[HSE06] free-standing 2H-MoTe2 monolayer with Ni at the Mo site (remark: a hybrid suits the metal reservoir poorly; not checked against measurements): E_form (neutral, vs. fcc Ni and bcc Mo) = 2.30 eV
[HSE06] N_S in a penta-PdS2 single layer without substrate (remark: a hybrid suits the metal reservoir poorly; a lower bound, as the guest's own compounds aren't counted; not checked against measurements): formation energy of the neutral defect under S-rich conditions, with μ_N referenced to N2 gas = 2.38 eV, formation energy of the neutral defect under Pd-rich conditions, with μ_N referenced to N2 gas = 1.73 eV
[r²SCAN+rVV10] S-substitutional Cl in freestanding ML 1T-HfS2 (remark: depends on the cell's size; not checked against measurements): E_form (neutral) relative to the isolated Cl2 molecule and α-S = -0.23 eV
[rev-vdW-DF2] free-standing 2H-WSe2 monolayer with Ir at the W site (remark: not checked against measurements): E_form (neutral, vs. fcc Ir and bcc W) = 3.16 eV
[rev-vdW-DF2] free-standing GaS monolayer with Ga at the S site (remark: not checked against measurements): E_f (q = 0) vs. solid Ga and α-S = 3.58 eV, E^f(q = 0) at the Ga-rich limit = 2.30 eV, E^f(q = 0) at the S-rich limit = 4.86 eV
[HSE06] Se interstitial inside the layer of free-standing monolayer 2H-MoSe2 (remark: the same atoms are lower as another defect; not checked against measurements): E_f(q = 0), referenced to bulk Se = 5.54 eV, E^f(q = 0) at the Mo-rich limit = 6.70 eV, E^f(q = 0) at the Se-rich limit = 5.54 eV
[r²SCAN+rVV10] free-standing 2H-MoS2 monolayer with Ba at the Mo site (remark: the same atoms are lower as another defect; not checked against measurements): formation energy in the neutral charge state with bulk bcc Ba and bcc Mo as references = 5.36 eV
[HSE06] H on Se's site in free-standing monolayer InSe (remark: not checked against measurements): neutral defect formation energy referenced to H2 gas and solid Se = 3.03 eV
[HSE06] free-standing 2H-WS2 monolayer with Y at the S site (remark: not checked against measurements): formation energy when neutral (from hcp Y and α-S) = 1.96 eV
[HSE06] freestanding 1T-PtSe2 monolayer with one Bi adatom (remark: depends on the cell's size; a hybrid suits the metal reservoir poorly; not checked against measurements): E_f(q = 0), referenced to bulk Bi = 1.60 eV
[rev-vdW-DF2] substitutional Sn on the B site next to V_N in suspended monolayer h-BN (remark: depends on the cell's size; not checked against measurements): formation energy when neutral (from α-Sn, α-B and N2 gas) = 8.23 eV
[r²SCAN+rVV10] substitutional Sn on the Ge site in a freestanding puckered GeSe monolayer (remark: not checked against measurements): formation energy when neutral (from α-Sn and diamond-structure Ge) = -0.43 eV
[HSE06] Te_Se in a penta-PdSe2 single layer without substrate (remark: a hybrid suits the metal reservoir poorly; a lower bound, as the guest's own compounds aren't counted; not checked against measurements): formation enthalpy of the neutral defect in the Se-rich limit, with the Te chemical potential set by solid Te = 0.09 eV, formation enthalpy of the neutral defect in the Pd-rich limit, with the Te chemical potential set by solid Te = -0.57 eV
[r²SCAN+rVV10] substitutional Zn on the Sn site in a freestanding puckered SnS monolayer (remark: not checked against measurements): formation energy when neutral (from hcp Zn and α-Sn) = -0.19 eV
[rev-vdW-DF2] Nb on Ti's site in free-standing monolayer TiS3 (remark: not checked against measurements): formation energy when neutral (from bcc Nb and hcp Ti) = 0.65 eV
[r²SCAN+rVV10] intralayer Ga interstitial in free-standing monolayer GaSe (remark: the same atoms are lower as another defect; not checked against measurements): E_f(q = 0), referenced to bulk Ga = 2.82 eV, E^f(q = 0) at the Ga-rich limit = 2.82 eV, E^f(q = 0) at the Se-rich limit = 4.08 eV
[r²SCAN+rVV10] Sn-substitutional Cd in freestanding ML 1T-SnS2 (remark: not checked against measurements): formation energy when neutral (from hcp Cd and α-Sn) = 2.03 eV
[HSE06] Se divacancy (both sites in one atomic plane) in a puckered SnSe monolayer in vacuum (remark: not checked against measurements): E_f(q = 0), referenced to bulk Se = 4.05 eV, E^f(q = 0) at the Sn-rich limit = 2.47 eV, E^f(q = 0) at the Se-rich limit = 4.05 eV